Calculated properties

crystal	space group	case	functional	vacuum work function [eV]	experiment
K	P63/mmc	(111) surface	DFT (r2SCAN)	2.31	K (phase not stated): work function = 2.3 eV (polycrystal, preferred literature value)
PbSe2	I4/mcm	(301) facet	r2SCAN+rVV10	5.08	-
Fe8Sn	R-3	(11-26) facet	DFT (r2SCAN)	4.08	-
BaAu	Cmcm	(111) facet	DFT (r2SCAN)	2.41	-
AuBi2	P-3m1	(0001) surface	r2SCAN+rVV10	3.99	-
Ni2Be2P	P-3m1	(01-11) facet, spin-unpolarized	DFT (r2SCAN)	5.09	-
Ti2Pt2AlSb	I-42d	(110) facet	DFT (PBEsol)	4.22	-
ScHf2Ta3C6	C2/m	(10-1) facet	DFT (r2SCAN)	3.57	-
InGeTe2	R-3m	(10-14) surface	r2SCAN+rVV10	4.45	-
TaIrAl	Cmcm	(110) facet	DFT (r2SCAN)	4.49	-
V3AlC2	P63/mmc	(10-10) facet	DFT (r2SCAN)	4.26	-
Zr6Os2Ir	I4/mmm	(112) facet	DFT (r2SCAN)	3.57	-
ScTiB4	P6/mmm	(10-13) facet	DFT (r2SCAN)	3.98	-
ZrNb5	P-3m1	(11-20) facet	r2SCAN+rVV10	4.54	-
MgCo	Fd-3m	(110) facet	DFT (r2SCAN)	3.44	-
Li2Sr3Ge3	Cmcm	(010) facet	r2SCAN+rVV10	2.94	-
SmNiH3	Cmcm	(111) facet	DFT (r2SCAN)	3.38	-
LiAu2	R-3m	(0001) facet	DFT (r2SCAN)	4.26	-
SrCu2Si	R-3m	(0001) surface	DFT (r2SCAN)	2.70	-
Sc2TaB6	P6/mmm	(30-32) facet	DFT (r2SCAN)	3.92	-
Ca6AgIn2	P42/mnm	(001) facet	DFT (r2SCAN)	3.02	-
YIrO5	C2/c	(11-2) facet	DFT (r2SCAN)	6.10	-
Pd3Pb2S2	R-3m	(01-15) surface	DFT (r2SCAN)	4.51	-
Ir2Sb3	P63/mmc	(0001) facet	DFT (PBEsol)	4.51	-
Zr3GaN	Pm-3m	(110) facet	DFT (r2SCAN)	2.97	-
LiBaO	P4/nmm	(210) facet	DFT (r2SCAN)	1.99	-
Li3Mg2Si5	P4/mmm	(215) surface	DFT (r2SCAN)	3.51	-
Os2TiAl	P63/mmc	(10-11) facet	DFT (r2SCAN)	4.19	-
HfB	R-3m	(01-18) facet	DFT (r2SCAN)	3.74	-
Co2OsSi4	I41/a	(103) facet, spin-unpolarized	DFT (r2SCAN)	4.86	-
HfZnGa2	P4/mmm	(111) facet	DFT (PBEsol)	4.51	-
ScPdZn	Cmcm	(011) facet	DFT (r2SCAN)	3.63	-